First-principles data

Within r2SCAN+rVV10, the fcc Pt (111)/hexagonal CaAgP (10$\bar{1}$0) interface is found to have a shortest nearest-neighbor distance across the interface of 2.30 Å and an interface dipole Δ of 2.26 eV. the cubic YZn (100)/cubic NaF (100) interface was studied in r2SCAN+rVV10, where its shortest nearest-neighbor distance across the interface equals 2.19 Å and its interface dipole Δ equals 1.61 eV. Within r2SCAN+rVV10, the body-centered tetragonal In (101)/zinc-blende ZnTe (110) interface is found to have a shortest nearest-neighbor distance across the interface of 2.68 Å and an interface dipole Δ of -0.515 eV. the hexagonal Ta$_4$AlC$_3$ (0001)/rhombohedral Al$_2$O$_3$ (0001) interface was studied in r2SCAN+rVV10, where its shortest nearest-neighbor distance across the interface equals 2.63 Å and its interface dipole Δ equals 1.34 eV. the marcasite-type CuSe$_2$ (010)/orthorhombic MoO$_3$ (100) interface was studied in r2SCAN+rVV10, where its shortest nearest-neighbor distance across the interface equals 2.98 Å and its interface dipole Δ equals -1.36 eV. the monoclinic HfTe$_3$ (001)/rhombohedral InF$_3$ (01$\bar{1}$2) interface was studied in r2SCAN+rVV10, where its shortest nearest-neighbor distance across the interface equals 2.79 Å and its interface dipole Δ equals -0.115 eV. Within r2SCAN+rVV10, the fcc Au (100)/cubic RbF (100) interface is found to have a shortest nearest-neighbor distance across the interface of 2.46 Å and an interface dipole Δ of 1.44 eV. the cubic TiN (100)/cubic Cs$_2$GeF$_6$ (110) interface was studied in r2SCAN+rVV10, where its shortest nearest-neighbor distance across the interface equals 2.24 Å and its interface dipole Δ equals 0.677 eV. the face-centered cubic Ag (100)/cubic CaS (100) interface was studied in r2SCAN+rVV10, where its shortest nearest-neighbor distance across the interface equals 2.73 Å and its interface dipole Δ equals 1.25 eV. the rhombohedral Sb (01$\bar{1}$5)/tetragonal BaSrTi$_2$O$_6$ (110) [perovskite (100)] interface was studied in r2SCAN+rVV10, where its shortest nearest-neighbor distance across the interface equals 2.83 Å and its interface dipole Δ equals -0.347 eV. the α-Al (100)/half-Heusler ZrCoBi (100) interface was studied in r2SCAN+rVV10, where its shortest nearest-neighbor distance across the interface equals 2.37 Å and its interface dipole Δ equals 0.755 eV. Within r2SCAN+rVV10, Fd-3m NdMg2(111) on Fm-3m MgS(100) is found to have a shortest nearest-neighbor distance across the interface of 2.76 Å and an interface dipole Δ of 0.232 eV. the α-Al (100)/cubic KBr (100) interface was studied in r2SCAN+rVV10, where its shortest nearest-neighbor distance across the interface equals 3.16 Å and its interface dipole Δ equals 0.720 eV. the cubic FeCo (110)/rock-salt LiF (100) interface was studied in r2SCAN+rVV10, where its shortest nearest-neighbor distance across the interface equals 2.43 Å and its interface dipole Δ equals 1.51 eV. the fcc Rh (100)/tetragonal InGaAs$_2$ (001) [zincblende (100)] interface was studied in r2SCAN+rVV10, where its shortest nearest-neighbor distance across the interface equals 2.40 Å and its interface dipole Δ equals 0.650 eV. the body-centered tetragonal In (001)/tetragonal AgGaS$_2$ (110) interface was studied in r2SCAN+rVV10, where its shortest nearest-neighbor distance across the interface equals 2.58 Å and its interface dipole Δ equals -1.18 eV. Within r2SCAN+rVV10, the cubic YZn (110)/cubic SrS (100) interface, fit 2 is found to have a shortest nearest-neighbor distance across the interface of 2.87 Å and an interface dipole Δ of 1.79 eV. the hexagonal Ta$_5$N$_6$ (0001)/rhombohedral InF$_3$ (0001) interface was studied in r2SCAN+rVV10, where its shortest nearest-neighbor distance across the interface equals 2.06 Å and its interface dipole Δ equals -0.806 eV. the tetragonal Ba$_2$Nb$_5$O$_9$ (001)/cubic CaSe (100) interface was studied in r2SCAN+rVV10, where its shortest nearest-neighbor distance across the interface equals 2.64 Å and its interface dipole Δ equals -0.641 eV. Within r2SCAN+rVV10, the CsCl-type TbZn (100)/cubic LiCl (100) interface is found to have a shortest nearest-neighbor distance across the interface of 2.81 Å and an interface dipole Δ of 0.874 eV. Within r2SCAN+rVV10, the face-centered cubic Ag (111)/SiC (110) (F$\bar{4}$3m) interface is found to have a shortest nearest-neighbor distance across the interface of 2.26 Å and an interface dipole Δ of -0.617 eV. I4/mcm Zr2Si(211) on P63/mmc WS2(0001) was studied in r2SCAN+rVV10, where its shortest nearest-neighbor distance across the interface equals 2.26 Å and its interface dipole Δ equals -0.451 eV. Within r2SCAN+rVV10, R-3m SrSn2As2(0001) on R-3m BaGeF6(11-20) is found to have a shortest nearest-neighbor distance across the interface of 3.00 Å and an interface dipole Δ of 0.0439 eV. the hexagonal Ti$_2$AlC (0001)/orthorhombic InGaN$_2$ (100) [wurtzite (11-20)] interface was studied in r2SCAN+rVV10, where its shortest nearest-neighbor distance across the interface equals 1.93 Å and its interface dipole Δ equals 1.07 eV. Within r2SCAN+rVV10, the tetragonal ZrAl$_3$ (001)/cubic BaSnO$_3$ (110) interface, fit 2 is found to have a shortest nearest-neighbor distance across the interface of 1.93 Å and an interface dipole Δ of -0.514 eV. the tetragonal Pt$_3$Ge (112)/orthorhombic MoO$_3$ (100) interface was studied in r2SCAN+rVV10, where its shortest nearest-neighbor distance across the interface equals 2.02 Å and its interface dipole Δ equals -1.54 eV. Within r2SCAN+rVV10, the bcc Nb (100)/PbFCl-type BaHCl (001) interface is found to have a shortest nearest-neighbor distance across the interface of 2.64 Å and an interface dipole Δ of 1.02 eV. Within r2SCAN+rVV10, the face-centered cubic Ag (111)/cubic Rb$_2$Te (111) interface is found to have a shortest nearest-neighbor distance across the interface of 2.96 Å and an interface dipole Δ of 2.99 eV. Within r2SCAN+rVV10, the AuCu3-type TmIn$_3$ (100)/cubic CaO (100) interface is found to have a shortest nearest-neighbor distance across the interface of 2.16 Å and an interface dipole Δ of 2.48 eV. Within r2SCAN+rVV10, the orthorhombic Co$_2$Si (001)/orthorhombic MoO$_3$ (100) interface is found to have a shortest nearest-neighbor distance across the interface of 1.69 Å and an interface dipole Δ of -1.79 eV. the hexagonal Co (0001)/cubic GaP (111)B interface was studied in r2SCAN+rVV10, where its shortest nearest-neighbor distance across the interface equals 2.18 Å and its interface dipole Δ equals -0.726 eV. Within r2SCAN+rVV10, the tetragonal MnIr (112)/cubic BaO (100) interface is found to have a shortest nearest-neighbor distance across the interface of 1.99 Å and an interface dipole Δ of 3.07 eV.